Simulation summary

1. HfZrO4 (Cmmm), Al on Hf's site: r²SCAN with HSE06 band edges (0/-) acceptor level above the valence band 0.88 eV, (0/-) acceptor level below the conduction band 4.42 eV
2. (130)-oriented KBi2CuS4 surface (#36), Cu termination above K: r²SCAN outward shift δz of outer Cu atoms with respect to mid-slab -1.74 Å